{"compound": "Mo2VTa", "space_group": "C2/m, no. 12", "method": "SevenNet-0 (machine-learned potential)", "shear modulus (VRH average) [GPa]": 42.96, "Young's modulus (Voigt–Reuss–Hill average) [GPa]": 121.1, "Poisson's ratio (Voigt–Reuss–Hill average)": 0.409, "longitudinal wave velocity of the polycrystalline aggregate [km/s]": 5.037, "speed of sound (shear waves, polycrystal) [km/s]": 1.978, "θ_D from the mean sound velocity [K]": 264.8}
{"compound": "HfZrTi2S8", "space_group": "P3m1", "method": "LC-ωPBE", "calculated bandgap energy [eV]": 5.51}
{"compound": "Pt3Mo", "space_group": "Pmmn, no. 59", "method": "SevenNet-0 (machine-learned potential)", "enthalpy of formation [eV per atom]": -0.37}
{"compound": "PbCdSe2", "space_group": "C2/m, no. 12", "method": "PET-OMAD-S (machine-learned potential)", "speed of sound (shear waves, polycrystal) [km/s]": 1.733, "θ_D from the mean sound velocity [K]": 196.8}